First-principles data

- second transition state in the aqueous oxidation of the Si-As bond of SiH2(OH)-AsH2 (a cluster model of arsenic-doped silicon) by peracetic acid, 3 further explicit waters, etchant at 1 mol/L, multistep oxidation; at this point: Si-O forms: ωB97M-V/SMD//B3LYP-D4 Wiberg bond order between the central Si and the leaving As 0.76, IAO net charge q(Si) of the central atom 1.03 e, IAO atomic charge on the departing As atom 0.92 e, Wiberg bond index (WBI) for the incipient Si–O bond 0.12
- first transition state in the aqueous oxidation of the Si-As bond of Si(OH)3-AsH2 (a cluster model of arsenic-doped silicon) by HO2⁻, 3 further explicit waters, etchant at 1 mol/L, multistep oxidation; at this point: Si-O forms: ωB97M-V/SMD//B3LYP-D4 Wiberg bond order between the central Si and the leaving As 0.87, IAO net charge q(Si) of the central atom 1.60 e, IAO atomic charge on the departing As atom -0.15 e, Wiberg bond index (WBI) for the incipient Si–O bond 0.18